{"formula": "AlGaAs₂ (112) [zincblende (110)] on a ScPtSb (110) substrate", "xc": "r2SCAN+rVV10", "work of separation [J m⁻²]": 1.22, "shortest nearest-neighbour distance across the interface [Å]": 2.50, "interface dipole [eV]": 0.377}
{"formula": "P42/mnm MoO2(100) on P21/c La2SiO5(10-1), fit 2", "xc": "r2SCAN+rVV10 with HSE06 band edges", "remark": "this method failed a lab check: a barrier's change between two metals on one substrate", "Schottky barrier height for electrons [eV]": 4.21, "Schottky barrier height for holes [eV]": 2.03}
{"formula": "2D heterostructure AlOCl/GeI₂", "xc": "r2SCAN+rVV10", "interfacial binding energy (Eb) [meV/Å^2]": 9.65, "d_interlayer [Å]": 3.60, "interface dipole [eV]": -0.0505}
{"formula": "VSe₂/1L InSe contact", "xc": "r2SCAN+rVV10 with HSE06 band edges", "remark": "this method failed a lab check: a barrier's change between two contacts, against spectra", "Schottky barrier height for electrons [eV]": 1.05, "Schottky barrier height for holes [eV]": 1.36}